compound	symmetry	system	method	remark	ΔE<sub>sub</sub> [eV]
trigonal lithium titanium sulfide LiTi<sub>3</sub>S<sub>6</sub>	P-3m1, No. 164	vanadium substituting for Ti (site 1 of 2), substituted fraction x = 1/12	SevenNet-l3i5 (machine-learned potential)	doubtful: it includes the strain energy of another functional's geometry	1.37
Zr2GeSiO8	P-4m2	Al substituting for Zr, 1 in 4	PET-OMat-S (machine-learned potential)	-	3.59
monoclinic Si<sub>3</sub>C<sub>2</sub>Ge	Pm, No. 6	P substituting for Ge (P<sub>Ge</sub>) (site 1 of 2), substituted fraction x = 1/4	DFT (PBE)	doubtful	-0.89
orthorhombic magnesium aluminum hafnium oxide MgAl<sub>2</sub>HfO<sub>6</sub>	Imm2, No. 44	Bi substituting for Mg (Bi<sub>Mg</sub>), substituted fraction x = 1/4	BLYP	doubtful: it includes the strain energy of another functional's geometry	6.77
Ge2Si3	P-1	As substituting for Si (next to 3 Ge and 1 Si), 1 in 18	DFT (PBE)	doubtful: it includes the strain energy of another functional's geometry	0.61
CoP	Pnma	Cu substituting for Co, 1 in 16	LAK	doubtful: it includes the strain energy of another functional's geometry	1.48
rhombohedral InSbSeTe<sub>2</sub>	R3m, No. 160	As substituting for Te (As<sub>Te</sub>) (6-fold site), substituted fraction x = 1/14	PBE+D3(BJ)	-	0.78
orthorhombic HfSiO<sub>4</sub> (hafnium silicate)	Cmmm, No. 65	Sb substituting for Si (Sb<sub>Si</sub>), substituted fraction x = 1/4	MACE-MPA-0 (machine-learned potential)	-	3.62
trigonal HfZr<sub>2</sub>CN<sub>2</sub>	P-3m1, No. 164	P substituting for C (P<sub>C</sub>), substituted fraction x = 1/4	PET-MAD-S 1.6 (machine-learned potential)	-	1.17
trigonal cadmium zinc telluride CdZnTe<sub>2</sub>	P3m1, No. 156	Mn substituting for Zn (Mn<sub>Zn</sub>), substituted fraction x = 1/9	DFT (PBEsol)	doubtful: it includes the strain energy of another functional's geometry	0.55
orthorhombic Al<sub>3</sub>SbAs<sub>2</sub>	Imm2, No. 44	Se substituting for Sb (Se<sub>Sb</sub>), substituted fraction x = 1/5	DFT (PBEsol)	-	-0.33
orthorhombic tantalum titanium silicide TaTi<sub>3</sub>Si<sub>4</sub>	Pmmm, No. 47	Nb substituting for Ti (Nb<sub>Ti</sub>) (site 1 of 3), substituted fraction x = 1/12	DFT (PBE)	-	0.48
trigonal Ga<sub>2</sub>AlAs<sub>2</sub>Sb	P3m1, No. 156	Sn substituting for Al (Sn<sub>Al</sub>), substituted fraction x = 1/4	r2SCAN meta-GGA	-	1.55
HfSn3S8	R-3m	Bi substituting for Sn, 1 in 6	DFT (PBEsol)	doubtful: it includes the strain energy of another functional's geometry	1.05
AlB2-type MgB2	P6/mmm	Fe substituting for Mg, 1 in 8	DFT (PBE)	-	0.25
strontium carbide-I	-	La substituting for Sr (La<sub>Sr</sub>), substituted fraction x = 1/8	rVV10	-	-0.23